DFT results

Formula, Case, Functional, Remark, VBM depth below vacuum [eV]
TiMo3S6Se2, "sheet, +2% biaxial strain in its plane", HSE06, "doubtful: the step to a band edge, which was taken from another method's bands, may not hold here", 6.2
SnSSe, "sheet, +2.4% uniaxial strain along a shortest lattice vector, other dimensions held", r2SCAN, doubtful, 6.8
CoPS4, 2D slab, r2SCAN+rVV10, -, 6.0
Bi2Se2Te, 2D slab, LDA, -, 6.1
Bi5SbTe9, sheet, optB88-vdW, -, 5.5
ZrSSe, 2D slab, PBE, -, 6.0
HfZrS4, sheet, revPBE, -, 6.3
Sc6SSe4Te4, 2D slab, LAK, doubtful, 5.8
SnGeSe4, "2D slab, biaxial in-plane strain ε = +1.2%", HSEsol, -, 6.4
hafnium(IV) sulfide (HfS2), 2D slab, rVV10, -, 6.6
BiSbSeTe2, 2D slab, WC, doubtful, 5.0
Sn2S3Se, sheet, r2SCAN, doubtful, 6.2
chromium thiobromide (CrSBr), 2D slab, PBE, -, 5.7
Ti2S3Se, 2D slab, revTPSS, -, 6.3
WSSe, "2D slab, +4% uniaxial strain along the shortest lattice vector, other dimensions fixed", PBEsol, -, 5.5
BiOI, "sheet, +3% uniaxial strain along a shortest lattice vector, other dimensions held", LAK, -, 6.5
SnPtSe4, "2D slab, biaxial in-plane strain ε = +1%", revPBE, -, 5.4
WMoTe4, 2D slab, r2SCAN+rVV10, -, 5.0
ScBiSb2Te6, "2D slab, biaxial in-plane strain ε = +0.5%", PBE, doubtful, 4.8
SnMgO2, "2D slab, uniaxially strained by -3% along a shortest lattice vector", PBE+D3, doubtful, 3.4
SnPtS4, "sheet, on the lattice of SnPtSe4", PBEsol, -, 6.3
ZrMoS4, 2D slab, r2SCAN, -, 6.3
ScAsSe2Te, "2D slab, cell parameters taken from ScSbSe2Te", MS2, doubtful, 5.0
calcium dichloride (CaCl2), "2D slab, uniaxial strain of -3% in the sheet plane, transverse to the shortest primitive vector", r2SCAN+D3(BJ), -, 8.6
GeBi2STe3, "2D slab, uniaxial strain of +3% in the sheet plane, transverse to the shortest primitive vector", HSE06, "doubtful: the k-points may have missed a band edge, or a crossing of bands", 5.7
CrAlBr6, 2D slab, LDA, -, 6.6
Ge2SbAlS5, "sheet, -1.6% biaxial strain in its plane", PBEsol, doubtful, 4.5
molybdenum(IV) selenide (MoSe2), "2D slab, biaxial in-plane strain ε = +1%", LAK, -, 5.6
SnBiSbTe4, "2D slab, biaxial in-plane strain ε = -3%", WC, -, 4.6
CdSn3O4, 2D slab, PBEsol+U, doubtful, 5.2
tungsten(IV) sulfide (WS2), "2D slab, biaxial in-plane strain ε = +2%", PBEsol, -, 5.7
PtZrSSe3, "2D slab, biaxial in-plane strain ε = +1.5%", PBEsol, doubtful, 5.5